Simulation summary

crystal, space group, system, functional, remark, surface energy σ [J m⁻²]
YMgCd, P-62m, (11-22) surface, r²SCAN, -, 1.16
Bi3TaO7, P-1, (110) slab, r2SCAN+rVV10, perhaps lowered by a distortion, 0.71
olivine-type NaTmGeO4, -, (301) slab, r²SCAN, -, 1.24
BaInAs, P4/nmm, (110) slab, r2SCAN+rVV10, -, 0.38
As2S5, P21/c, (102) slab, r2SCAN+rVV10, -, 0.15
Nb3Mo3AlSn, R3, (0001) surface, r²SCAN, -, 2.51
Co2CuGe2, Pmma, (211) slab, r²SCAN, -, 1.58
GeAs2S6, R3, (11-20) slab, r2SCAN+rVV10, -, 0.32
SrAg4Cd, Cmmm, (221) slab, r²SCAN, -, 0.81
Gd2Cu2As3O, P21/m, (103) surface, r²SCAN, -, 1.00
Ba3Zn2As4, C2/m, (20-1) slab, r2SCAN+rVV10, -, 0.62
Zr8O3N2, C2/m, (110) slab, r²SCAN, -, 1.85
SrZnV(PO4)2, P-1, (001) slab, r2SCAN+U, -, 0.78
FeSi4P4, P1, "(101) slab, no spin", r²SCAN, may be polar, 1.40
CuInSnSe4, I-4, (100) surface, r2SCAN+rVV10, -, 0.54
Mg2Sn2AsP3, C2, (40-1) slab, r2SCAN+rVV10, -, 0.92
BaBi3, Pm-3m, (211) slab, r2SCAN+rVV10, -, 0.52
Ti5VC3, C2/m, (10-2) slab, r²SCAN, -, 2.08
Ru5Si3, Pbam, (110) surface, r²SCAN, -, 2.34
Ta12WO33, C2, (10-1) slab, r2SCAN+rVV10, -, 1.22
Zr4C3N, R-3m, (01-18) slab, r²SCAN, -, 1.66
Zn3Al2Te6, C2, (021) surface, r2SCAN+rVV10, -, 0.50
Ge2AsTe4, C2/m, (20-1) slab, r2SCAN+rVV10, -, 0.24
Li2CdO2, P-3m1, (10-11) slab, r²SCAN, -, 0.69